First-principles data

AlIn₃NP₃ in Cm; vdW-DF-cx (remark: doubtful: it includes the strain energy of another functional's geometry); energy of mixing from In4NP3 and Al4NP3 in the Cm structure: -29.72 meV/atom